We ran SevenNet-0 (machine-learned potential) on Au2O3I (R-3m) and found that its volume is 17.8 Å³/atom.